r2SCAN+rVV10 gives a 3-atom Co cluster on bare AlN(10-10) (lowest flat-lying form) a d_min(Co-Co) in the cluster of 2.24 Å, a nearest-neighbor distance to a surface N atom of 1.91 Å, a Σq_Bader over the cluster atoms of -0.23 e, a ms of the cluster (Hirshfeld, net) of 5.3 Bohr magnetons and a cluster–support adhesion energy, E_adh (gas-phase cluster fixed in the adsorbed geometry as reference, positive for binding) of 5.67 eV.